Simulation summary

## orthorhombic La2Cu2O5 (Pbam)
r2SCAN+D3(BJ) results
formation enthalpy: -2.4 eV atom⁻¹

## triclinic LiBaBiI5Cl (P1)
SevenNet-l3i5 (machine-learned potential) results
formation enthalpy: -1.3 eV atom⁻¹

## trigonal Ni3CuAl6 (P3m1)
SevenNet-0 (machine-learned potential) results
formation enthalpy: -0.5 eV atom⁻¹

## monoclinic ordered Zr1.5Ti0.5CoGe (Pm)
GGA-PBEsol results
formation enthalpy: -0.6 eV atom⁻¹

## Sc3Cd2InO8 (Cm)
LDA results
remark: doubtful: it includes the strain energy of another functional's geometry
formation enthalpy: -2.6 eV atom⁻¹

## monoclinic Cs2Mg2KTlTe4 (Cm)
PET-OMAD-S (machine-learned potential) results
formation enthalpy: -0.9 eV atom⁻¹

## tetragonal BaGeAs2 (I-42d)
GGA-PBEsol results
formation enthalpy: -0.6 eV atom⁻¹

## monoclinic SnPb5SeS5 (Pm)
HSE results
formation enthalpy: -0.5 eV atom⁻¹

## monoclinic CuSnBiSe3 (P21/m)
GGA-PBEsol results
formation enthalpy: -0.3 eV atom⁻¹

## Sc4Pb5Ge3 (Cm)
r²SCAN results
formation enthalpy: -0.3 eV atom⁻¹

## La2GaAl7 (P-4m2)
SevenNet-l3i5 (machine-learned potential) results
formation enthalpy: -0.4 eV atom⁻¹

## monoclinic ordered Hf0.8Zr0.2S1.6Te0.4 (C2/m), 2D form, 1-layer slab
BEEF-vdW results
remark: doubtful: it includes the strain energy of another functional's geometry
formation enthalpy: -1.4 eV atom⁻¹

## monoclinic BaSr2Au3O6 (C2/m)
HSE results
formation enthalpy: -1.2 eV atom⁻¹

## rhombohedral Zr2Nb2CN3 (R3m)
r2SCAN+D3(BJ)-ATM results
formation enthalpy: -1.4 eV atom⁻¹

## rhombohedral SnZrO3 (R-3)
LDA results
remark: doubtful: it includes the strain energy of another functional's geometry
formation enthalpy: -2.8 eV atom⁻¹

## CsSmS2 (P63/mmc)
r²SCAN results
formation enthalpy: -2.0 eV atom⁻¹

## monoclinic AgGa4Al3 (C2/m)
SevenNet-0 (machine-learned potential) results
remark: doubtful: it relaxed to a cell whose proportions differ from the given one's by over 8%
formation enthalpy: 0.0 eV atom⁻¹

## tetragonal Ir4Al (I4/m)
optPBE-vdW results
formation enthalpy: -0.3 eV atom⁻¹

## Ca3Ag2Al7 (R-3m)
GGA-PBEsol results
formation enthalpy: -0.3 eV atom⁻¹

## orthorhombic SrFe2NAs (Cmcm)
GGA-PBEsol results
formation enthalpy: -0.6 eV atom⁻¹

## cubic SrCaRuH6 (F-43m)
rMS-RPBEl results
formation enthalpy: -0.5 eV atom⁻¹

## cubic NaAg3ZrS4 (P-43m)
MACE-MPA-0 (machine-learned potential) results
formation enthalpy: -0.8 eV atom⁻¹

## Mo5B2P (I4/mcm)
SOGGA11 results
formation enthalpy: -0.4 eV atom⁻¹

## CsO3Br (R3m)
PBEsol+D3 results
remark: doubtful: it includes the strain energy of another functional's geometry
formation enthalpy: -0.9 eV atom⁻¹
observed: formation enthalpy = -374 kJ/mol (298 K)